Calculated properties

Formula, Functional, Result, observed
fergusonite yttrium orthoniobate, GGA-PBEsol, polycrystalline shear modulus in the Voigt-Reuss-Hill approximation 68.52 GPa; Hill-averaged Young's modulus 179.1 GPa; ν_VRH 0.307; polycrystalline P-wave velocity 6.609 km/s; aggregate shear-wave velocity VS 3.486 km/s, -
rock-salt lithium hydride, PET-OMAD-S (machine-learned potential), polycrystalline shear modulus in the Voigt-Reuss-Hill approximation 37.62 GPa; Hill-averaged Young's modulus 84.54 GPa; second-order elastic constant C11 87.12 GPa; second-order elastic constant C12 12.61 GPa; second-order elastic constant C44 37.86 GPa; ν_VRH 0.124, "shear modulus = 35 GPa (polycrystal, 298 K, 7Li isotope, ultrasound), Young's modulus = 78.1 GPa (polycrystal, 298 K, 6Li isotope, ultrasound), C11 = 67.5 GPa (NaCl type, single crystal, 298 K, 7Li isotope, ultrasonic), C12 = 14.93 GPa (single crystal, 298 K, 7Li isotope, adiabatic), C44 = 45.9 GPa (single crystal, 298 K, 7Li isotope, adiabatic), Poisson's ratio = 0.086 (polycrystal, 298 K, 7Li isotope, ultrasound)"